Computed values

Cd$_{x}$Zn$_{1-x}$Se (x = 0.5) [P6$_{3}$mc], chemically disordered alloy
functional: r2SCAN+rVV10
atomic volume: 25.2 Å^3/atom

SrGeTeO6 [P312], (11-22) surface, ending in O over 2 O
functional: r²SCAN
vertical relaxation of surface oxygen (negative towards the centre of the slab): -0.20 angstrom

YAB (YAl3(BO3)4) [R32], N on O's site, site 9e at 0.41 0 0.5
functional: r2SCAN with HSE06 band edges
remark: further charges may be stable
emission FWHM at room temperature for electron capture in charge state 0: 0.93 eV

hexagonal La3MnAlS7 (lanthanum manganese aluminum sulfide) [P63, hexagonal], (10-10) surface, outermost layer a half layer of Mn, subsurface S, from the bulk band edges
functional: r²SCAN
ionization potential: 4.86 eV

Ba4CaS5 [R-3m], (10-110) surface, ending in Ba4CaS5 over Ba4CaS5, from the bulk band edges
functional: r2SCAN+rVV10
ionization potential: 4.62 eV

L12 CrPt$_{3}$ (100) surface [Pm$\bar{3}$m], top layer 2 Pt, then CrPt and, on the other side, top layer CrPt, then 2 Pt and CrPt
functional: r²SCAN
mean surface energy γ: 2.22 J/m^2
mean tensile surface stress averaged over in-plane directions: 2.1 N/m

CuAu-ordered copper aluminum disulfide, Cu$_\text{i}$ defect
functional: r2SCAN with HSE06 band edges
number of unpaired electrons in the +1 charge state: 0.00
number of unpaired electrons in the 0 charge state: 1
number of unpaired electrons in the -1 charge state: 0.00

Gd$_{7}$O$_{12}$ [R$\bar{3}$], V$_\text{O}$ (q = 0) defect, at (0.04, 0.22, 0.4), Wyckoff 18f, μ_O at the O-rich limit
functional: r²SCAN
formation energy: 0.18 eV

tungstenite (tungsten disulfide) [P6$_{3}$/mmc], O$_\text{S}$–Cl$_\text{S}$ center
functional: HSE06
binding energy of the complex for (Cl$_\text{S}$-O$_\text{S}$) (q = +1) formed from Cl$_\text{S}$ (q = +1) + O$_\text{S}$ (q = 0) (positive means attraction): 0.07 eV
binding energy of the complex for (Cl$_\text{S}$-O$_\text{S}$) (q = 0) formed from Cl$_\text{S}$ (q = 0) + O$_\text{S}$ (q = 0) (positive means attraction): 0.12 eV

ordered TiGe$_{0.5}$Si$_{1.5}$ (010) surface [Pmmn], top layer Ti$_{2}$GeSi$_{3}$, then Ti$_{2}$GeSi$_{3}$
functional: r²SCAN
work function Φ: 4.49 eV

wollastonite (calcium metasilicate) [P$\bar{1}$], La$_\text{Ca}$ defect, most favourable growth environment for this defect, position 2i, (x, y, z) = (0.26, 0.43, 0.7)
functional: r2SCAN with HSE06 band edges
remark: further charges may be stable
charge-state +1 formation energy (E$_{F}$ at the VB maximum): -3.87 eV
charge-state -1 formation energy (E$_{F}$ at the VB maximum): 8.17 eV
charge-state -2 formation energy (E$_{F}$ at the VB maximum): 15.08 eV
charge-state -3 formation energy (E$_{F}$ at the VB maximum): 22.12 eV

AgScP$_{2}$S$_{6}$ [P$\bar{3}$1c], V$_\text{S}$ defect, in the growth environment that most promotes this defect
functional: r2SCAN+rVV10 with HSE06 band edges
formation energy ΔE$_{f}$ with the Fermi level at the center of the bandgap: 1.11 eV

Mg$_{2}$Ir$_{5}$GaB$_{2}$ (100) surface [P4/mbm], top layer B, then Ir
functional: r²SCAN
work function Φ: 5.14 eV

NaAg$_{3}$O$_{2}$ (011) surface [Ibam], top layer a half-occupied layer of Na, then O, from the bulk band edges
functional: r²SCAN
electron affinity: 3.01 eV

CuAl$_{3}$P$_{2}$Se$_{2}$ [P$\bar{4}$m2], O$_\text{P}$ defect, in the growth environment that most promotes this defect
functional: r2SCAN with HSE06 band edges
remark: further charges may be stable
formation energy ΔE$_{f}$ with the Fermi level at the center of the bandgap: 2.76 eV

beta-gallium oxide, V$_\text{O}$–V$_\text{Ga}$ center
functional: HSE06
remark: v_Ga–v_O can rearrange into a lower defect; the host may rearrange around v_Ga(-2); v_Ga can rearrange into a lower defect
binding energy of the complex for Fermi energy at mid-gap (positive means attraction): 3.50 eV